DFT results

According to PBEsol, Ir2CoPt in R3m (remark: without LO-TO splitting) has a top zone-centre optical mode of 265 cm-1. According to EAM (force field), Ag7Al3 in Pmm2 has a bulk modulus of 100 GPa. According to HISS, a (001)-oriented surface of Hf6MnZn5 in Immm (6.8 Å film) has a mean density of states in a window of roughly ±0.2 eV centred on EF of 0.762 states/eV per atom. At the r2SCAN+SOC level, a neutral missing platinum atom (v_Pt) in PtAg7 in Fm-3m (32-atom cell, Pt-rich) (remark: doubtful: it includes the strain energy of another functional's geometry) shows a ΔEf of 1.40 eV. At the PBEsol level, the (100) surface of Mg2Rh2Si in P4/mbm (12.1 Å film) shows a vacuum work function of 3.85 eV. At the r2SCAN level, a neutral Ti-on-Nb antisite in TiNb2Sb in P42/mmc (32-atom cell, from the pure elements) shows a ΔEf of -0.13 eV. At the r2SCAN+rVV10 level, nickel incorporated on the platinum sublattice (Ni_Pt) (next to 10 Pt and 2 Sc) in ScPt7 in Fm-3m (1 in 28) shows a mean density of states in a window of roughly ±0.4 eV centred on EF of 0.912 states/eV per atom. At the PBEsol level, a (11-20)-oriented surface of YZrB4 in P6/mmm (8.0 Å film) shows a surface energy of 3.10 J/m2. At the PBEsol level, titanium incorporated on the manganese sublattice (Ti_Mn) in MnAl in Pm-3m (1 in 16) shows a mean density of states in a window of roughly ±0.4 eV centred on EF of 0.966 states/eV per atom, a spin polarization around the Fermi energy of -66.32 % and a largest local spin magnetic moment μ_spin of 2.237 Bohr magnetons. At the HSE06 level, lutetium incorporated on the yttrium sublattice (Lu_Y) (site 2 of 2) in cubic Y2O3 in Ia-3 (1 in 16) shows a calculated largest gap near EF of 5.658 eV and a calculated energy separation between the highest filled and lowest empty states of 5.658 eV. Experimentally, undoped Y2O3 (cubic, Ia-3) has a band gap of 5.6 eV. At the rev-vdW-DF2 level, a (010)-oriented surface of Sc2CuGe2 in C2/m (6.0 Å film) shows a mean density of states in a window of roughly ±0.2 eV centred on EF of 0.708 states/eV per atom. At the r2SCAN+SOC level, zinc incorporated on the aluminum sublattice (Zn_Al) in ordered ZrIn0.5Al0.5 in P4/mmm (1 in 8) shows a mean density of states in a window of roughly ±0.4 eV centred on EF of 0.634 states/eV per atom. According to WC, MoTlO4 in Cmmm has a mean density of states in a window of roughly ±0.4 eV centred on EF of 0.197 states/eV per atom, a spin polarization around the Fermi energy of 42.92 % and a largest local spin magnetic moment μ_spin of 0.440 Bohr magnetons. According to SevenNet-0 (machine-learned potential), indium incorporated on the aluminum sublattice (In_Al) in γ-TiAl (1 in 16) has a substitution energy of 0.59 eV. According to HSE06, TaFe4In in F-43m has a largest local spin magnetic moment μ_spin of 2.697 Bohr magnetons. At the PBEsol level, a (100)-oriented surface of SrYGa4 in I-4m2 (4.2 Å film) shows a vacuum work function of 3.42 eV. At the HSE06 level, Pt substituting for Au in BaAu3Ga2 in P6/mmm (1 in 18) shows a mean density of states in a window of roughly ±0.4 eV centred on EF of 0.382 states/eV per atom. According to HSE06, a (101)-oriented surface of Ag7Cu3 in P4/mmm (8.4 Å film) has a mean density of states in a window of roughly ±0.2 eV centred on EF of 0.268 states/eV per atom. According to r2SCAN, tellurium incorporated on the antimony sublattice (Te_Sb) (site 1 of 2) in ordered AlP0.2Sb0.4As0.4 in P1 (1 in 6) has a lattice constant a of 4.120 Å, a lattice parameter b of 5.839 Å, a c-axis lattice parameter of 10.88 Å, an average bond length at the dopant site (4 nearest neighbors) of 2.722 Å and a ΔV_atom/V_atom of -0.325 %. According to rMS-RPBEl, Rh3PtAl4 in P4/mmm (remark: doubtful: it includes the strain energy of another functional's geometry) has a formation enthalpy of -1.12 eV atom⁻¹. At the PBEsol level, CaY3Bi4 in P2/c shows a Debye temperature derived from elastic moduli of 184.2 K. According to PBEsol, a (110)-oriented surface of Zr2TaFe in P4mm (10.9 Å film) has a vacuum work function of 4.01 eV. At the r2SCAN+D3(BJ) level, ordered Mo0.5W0.5SSe in P2/m (remark: doubtful) shows an electron band mass of 0.66 m0. At the r2SCAN level, a neutral missing cobalt atom (v_Co) in Zr2Ir2CoNiAl2 in P-4m2 (32-atom cell, from the pure elements) shows a ΔEf of 0.47 eV.